DFT results

When tetragonal VRu intermetallic [P4/nmm] is calculated with DFT-r2SCAN, the shear modulus of elasticity is 114 GPa and the E-modulus is 297 GPa.
We ran DFT (LDA) on tetragonal Pd3Zn intermetallic [P4/mmm] and found that its shear modulus of elasticity is 65 GPa and its E-modulus is 176 GPa.
We ran DFT-PBEsol on Sc3SnN [Pm-3m] and found that its shear modulus of elasticity is 84 GPa and its E-modulus is 204 GPa.
When rhombohedral tin(II) sulfide [R3m] is calculated with r2SCAN+rVV10, the shear modulus of elasticity is 23 GPa and the E-modulus is 57 GPa. Experiment gives SnS (Pnma) a shear modulus of 14.5 GPa (ultrasonic pulse echo) and a Young's modulus of 39.6 GPa (ultrasonic pulse echo).
We ran DFT-r2SCAN on triclinic Sc3ZnAl7Ge (scandium zinc aluminum germanide) [P-1] and found that its shear modulus of elasticity is 71 GPa and its E-modulus is 170 GPa.
When hexagonal Mg2InB2 (magnesium indium boride) [P63/mmc] is calculated with DFT-r2SCAN, the shear modulus of elasticity is 57 GPa.
When half-Heusler lanthanum platinum bismuthide is calculated with DFT-r2SCAN, the shear modulus of elasticity is 35 GPa and the E-modulus is 93 GPa.
When rhombohedral Tl3Ta4O12 (thallium tantalum oxide) [R-3m] is calculated with DFT-r2SCAN, the shear modulus of elasticity is 69 GPa and the E-modulus is 176 GPa.
We ran DFT-r2SCAN on LiB [Fd-3m] and found that its shear modulus of elasticity is 36 GPa and its E-modulus is 99 GPa.
When cubic NaPbPd6O8 (sodium lead palladium oxide) [Pm-3] is calculated with DFT-r2SCAN, the shear modulus of elasticity is 52 GPa and the E-modulus is 140 GPa.
When TiNb2C3 [P-3m1] is calculated with DFT-r2SCAN, the shear modulus of elasticity is 210 GPa and the E-modulus is 510 GPa.
We ran r2SCAN+rVV10 on tetragonal Pd5TlTe2 (palladium thallium telluride) [I4/mmm] and found that its shear modulus of elasticity is 27 GPa and its E-modulus is 69 GPa.
When orthorhombic Rb5AlO4 (rubidium aluminum oxide) [Pbca] is calculated with DFT-r2SCAN, the shear modulus of elasticity is 14 GPa and the E-modulus is 35 GPa.
We ran r2SCAN+rVV10 on cubic ordered Ga0.75Al0.25Sb [P-43m] and found that its shear modulus of elasticity is 34 GPa and its E-modulus is 85 GPa.
When rhombohedral KSnBi intermetallic [R3m] is calculated with DFT-r2SCAN, the shear modulus of elasticity is 14 GPa and the E-modulus is 34 GPa.
When hexagonal ordered BaAlGe0.75Si0.25 [P63/mmc] is calculated with r2SCAN+rVV10, the shear modulus of elasticity is 40 GPa and the E-modulus is 95 GPa.
We ran DFT-r2SCAN on Zn4Ga2As3I5 [Pmm2] and found that its shear modulus of elasticity is 19 GPa and its E-modulus is 47 GPa.
When ZnBe7O8 [P-4m2] is calculated with DFT-r2SCAN, the shear modulus of elasticity is 133 GPa and the E-modulus is 329 GPa.
When orthorhombic La2Bi12O14(TeO3)4TeSe2 [Fmm2] is calculated with r2SCAN+rVV10, the shear modulus of elasticity is 30 GPa and the E-modulus is 77 GPa.
When cubic Cd6InSb4I3 [Fm-3m] is calculated with r2SCAN+rVV10, the shear modulus of elasticity is 3 GPa and the E-modulus is 9 GPa.
We ran DFT-PBEsol on cubic LiNi2Be intermetallic [Fm-3m] and found that its shear modulus of elasticity is 79 GPa and its E-modulus is 200 GPa.
When cubic ordered Na2Mg0.5Hg0.5F4 [F-43m] is calculated with DFT-r2SCAN, the shear modulus of elasticity is 8 GPa and the E-modulus is 22 GPa.
We ran r2SCAN+rVV10 on monoclinic Tl3InTeSe3 [Cm] and found that its shear modulus of elasticity is 15 GPa and its E-modulus is 38 GPa.
When GaAlF6 [P312] is calculated with DFT-r2SCAN, the shear modulus of elasticity is 68 GPa and the E-modulus is 165 GPa.
When monoclinic yttrium oxide fluoride [P2/c] is calculated with DFT-r2SCAN, the shear modulus of elasticity is 63 GPa and the E-modulus is 161 GPa.
We ran DFT-r2SCAN on hexagonal W4Re3CN2 [P-6m2] and found that its shear modulus of elasticity is 212 GPa and its E-modulus is 539 GPa.
We ran DFT-r2SCAN on rhombohedral Cu4SnAs4P6 [R3m] and found that its shear modulus of elasticity is 45 GPa and its E-modulus is 109 GPa.
When tetragonal SrFe2Si2 (strontium iron silicide) [I4/mmm] is calculated with DFT-r2SCAN, the shear modulus of elasticity is 54 GPa and the E-modulus is 122 GPa.
When monoclinic Sc8Hf3TaN12 (scandium hafnium tantalum nitride) [C2/m] is calculated with DFT-r2SCAN, the shear modulus of elasticity is 184 GPa and the E-modulus is 439 GPa.
We ran r2SCAN+rVV10 on orthorhombic ordered GeSe0.5S0.5 [Pmc21] and found that its shear modulus of elasticity is 22 GPa and its E-modulus is 53 GPa.
When Sr2HgS3 [I4/mmm] is calculated with r2SCAN+rVV10, the shear modulus of elasticity is 29 GPa and the E-modulus is 74 GPa.
We ran DFT-r2SCAN on tetragonal Ho2Fe3Si5 (holmium iron silicide) [P4/mnc] and found that its shear modulus of elasticity is 108 GPa and its E-modulus is 258 GPa.